Calculated properties

Formula	Space group	Functional	Result
BaAl2Te4	I422	r2SCAN+rVV10	lowest optical phonon frequency at Γ 29 cm⁻¹; wavenumber of the highest vibrational mode at the Brillouin zone center with TO–LO splitting 353 cm⁻¹
TlC2O2	No. 12	r2SCAN+rVV10	lowest optical phonon frequency at Γ 48 cm⁻¹; wavenumber of the highest vibrational mode at the Brillouin zone center with TO–LO splitting 1793 cm⁻¹
LiAl2Se3I	Cm	r2SCAN+rVV10	lowest optical phonon frequency at Γ 36 cm⁻¹; wavenumber of the highest vibrational mode at the Brillouin zone center with TO–LO splitting 423 cm⁻¹; average frequency of the IR-active modes 148 cm⁻¹
PbSnCl4	No. 10	r2SCAN+rVV10	lowest optical phonon frequency at Γ -72 cm⁻¹; wavenumber of the highest vibrational mode at the Brillouin zone center with TO–LO splitting 216 cm⁻¹
K8Li6Be6GeF30	No. 143	r2SCAN+rVV10	lowest optical phonon frequency at Γ -23 cm⁻¹; wavenumber of the highest vibrational mode at the Brillouin zone center with TO–LO splitting 897 cm⁻¹
Rb2GeBr4	No. 139	r2SCAN+rVV10	lowest optical phonon frequency at Γ 13 cm⁻¹; wavenumber of the highest vibrational mode at the Brillouin zone center with TO–LO splitting 181 cm⁻¹; average frequency of the IR-active modes 13 cm⁻¹
RbB2F7	Pc	r2SCAN+rVV10	lowest optical phonon frequency at Γ 33 cm⁻¹; wavenumber of the highest vibrational mode at the Brillouin zone center with TO–LO splitting 1326 cm⁻¹
KAsF6	No. 149	r2SCAN+rVV10	lowest optical phonon frequency at Γ -24 cm⁻¹; wavenumber of the highest vibrational mode at the Brillouin zone center with TO–LO splitting 744 cm⁻¹
NaSnP	No. 186	r2SCAN+rVV10	lowest optical phonon frequency at Γ -11 cm⁻¹; wavenumber of the highest vibrational mode at the Brillouin zone center with TO–LO splitting 328 cm⁻¹
WSb2O6	P21/c	r2SCAN+rVV10	lowest optical phonon frequency at Γ -195 cm⁻¹; wavenumber of the highest vibrational mode at the Brillouin zone center with TO–LO splitting 969 cm⁻¹
Be2AlF7	No. 176	r2SCAN+rVV10	lowest optical phonon frequency at Γ 63 cm⁻¹; wavenumber of the highest vibrational mode at the Brillouin zone center with TO–LO splitting 983 cm⁻¹
hexagonal LaCl3	-	r2SCAN+rVV10	lowest optical phonon frequency at Γ 84 cm⁻¹; wavenumber of the highest vibrational mode at the Brillouin zone center with TO–LO splitting 258 cm⁻¹; average frequency of the IR-active modes 160 cm⁻¹
NaPa3O8	No. 12	r2SCAN+rVV10	lowest optical phonon frequency at Γ 99 cm⁻¹; wavenumber of the highest vibrational mode at the Brillouin zone center with TO–LO splitting 673 cm⁻¹
Cs2NiP2	Cmcm	r2SCAN+rVV10	lowest optical phonon frequency at Γ 43 cm⁻¹; wavenumber of the highest vibrational mode at the Brillouin zone center with TO–LO splitting 505 cm⁻¹
B2O3	No. 145	r2SCAN+rVV10	lowest optical phonon frequency at Γ 49 cm⁻¹; wavenumber of the highest vibrational mode at the Brillouin zone center with TO–LO splitting 1575 cm⁻¹
RbNaBe2F6	P1	r2SCAN+rVV10	lowest optical phonon frequency at Γ 62 cm⁻¹; wavenumber of the highest vibrational mode at the Brillouin zone center with TO–LO splitting 1003 cm⁻¹